DFT results

Compound; Theory; Remark; Refractive index at 1550 nm
As39Te13Se48 glass; r2SCAN with HSE06's shift; a learned potential made the glass; 3.136
Ge7Si12Se68S13 glass; r2SCAN with HSE06's shift; a learned potential made the glass; 2.288
As16P5Se79 glass; r2SCAN with HSE06's shift; a learned potential made the glass; 2.744
amorphous As31Sb22Ge12Te35; r2SCAN with HSE06's shift; a learned potential made the glass; 4.897
Ge34Sb30Te36 glass; r2SCAN with HSE06's shift; a learned potential made the glass; 5.262
Ge15Sb12Te26Se47 glass; r2SCAN with HSE06's shift; a learned potential made the glass; 3.176
Ge17Sb8Te75 glass; r2SCAN with HSE06's shift; a learned potential made the glass; 4.624
Ge49Se51 glass; r2SCAN with HSE06's shift; a learned potential made the glass; 3.474
amorphous Ge12Sb11Te77; r2SCAN with HSE06's shift; a learned potential made the glass; 4.865
Ge11Se89 glass; r2SCAN with HSE06's shift; a learned potential made the glass; 2.549
Ge21S79 glass; r2SCAN with HSE06's shift; a learned potential made the glass; 2.057
Ge40Te39S21 glass; r2SCAN with HSE06's shift; a learned potential made the glass; 3.955
amorphous Si22Ge19Te59; r2SCAN with HSE06's shift; a learned potential made the glass; 3.595
Ge29Se71 glass; r2SCAN with HSE06's shift; a learned potential made the glass; 2.397
amorphous Ge39Te40Se21; r2SCAN with HSE06's shift; a learned potential made the glass; 4.079
amorphous Ge26Se65Te9; r2SCAN with HSE06's shift; a learned potential made the glass; 2.583
Si40As20Se40 glass; r2SCAN with HSE06's shift; a learned potential made the glass; 2.602
amorphous Si7Ge5Te61Se27; r2SCAN with HSE06's shift; a learned potential made the glass; 3.948
Sb25Te38Se37 glass; r2SCAN with HSE06's shift; a learned potential made the glass; 4.320
amorphous As26Ge26Ga17Se31; r2SCAN with HSE06's shift; a learned potential made the glass; 3.737
Si16Sb12Te49S23 glass; r2SCAN with HSE06's shift; a learned potential made the glass; 3.224
Sb21Te79 glass; r2SCAN with HSE06's shift; a learned potential made the glass; 5.219
Ge43As9Te25Se23 glass; r2SCAN with HSE06's shift; a learned potential made the glass; 4.204
Si23As27Se50 glass; r2SCAN with HSE06's shift; a learned potential made the glass; 2.459
amorphous Sb14Ge13Te73; r2SCAN with HSE06's shift; a learned potential made the glass; 4.876
amorphous Sb31As5Te64; r2SCAN with HSE06's shift; a learned potential made the glass; 5.230
Ge19Si44Te37 glass; r2SCAN with HSE06's shift; a learned potential made the glass; 3.874
Ge30Sb8Te27Se35 glass; r2SCAN with HSE06's shift; a learned potential made the glass; 3.419
Ge21Sb5Te74 glass; r2SCAN with HSE06's shift; a learned potential made the glass; 4.484
Sb57Te43 glass; r2SCAN with HSE06's shift; a learned potential made the glass; 5.646
Ge12Si15Se73 glass; r2SCAN with HSE06's shift; a learned potential made the glass; 2.297
amorphous As35Si30S23Te12; r2SCAN with HSE06's shift; a learned potential made the glass; 2.921